Simulation summary

## 2H-MoS2 (P63/mmc), O on S's site next to a vacancy of Mo, 2H polytype, at the measured lattice, charge -2, atom: Mo with 1 O at 1.91 Å and 5 S at 2.35 to 2.45 Å, 1.9 Å from the defect
r2SCAN ΔSCF results
remark: such values missed their lab check, which had only other elements
core-level Mo 3d binding-energy shift (relative to the perfect crystal): -0.46 eV
initial-state part of the Mo 3d shift (relative to the perfect crystal): -0.39 eV
final-state (screening) part of the Mo 3d shift (relative to the perfect crystal): -0.07 eV